DFT results

Compound	Symmetry	Theory	Remark	ΔE (vs. P4/ncc phase) [meV/atom]
WO3	P-421m	DFT-LDA	doubtful: it includes the strain energy of another functional's geometry	2.96